Simulation summary

* MgZn4S3Te2 (#160): PBEsol (remark: doubtful: the gap is so narrow that the bands may be inverted) CBM effective mass 0.13 m₀
* ZrTaS2Te2 (#156), neutral tantalum on the zirconium site (Ta_{Zr}), 24-atom simulation cell: rVV10 electronic density of states near the Fermi level (within about 0.4 eV) 0.556 states/eV per atom
* BaCrS3 (P63/mmc), (10-10) surface, 22.8 Å film: HSE06 electronic density of states near the Fermi level (within about 0.2 eV) 0.110 states/eV per atom, spin polarization near the Fermi level 73.52 %, largest atomic spin magnetic moment 2.414 μB
* silver tetracyanoborate (AgBC4N4) (#215): PBEsol+SOC computed maximum bandgap in the neighbourhood of the Fermi energy 4.163 eV, computed energy gap between occupied and unoccupied states 4.163 eV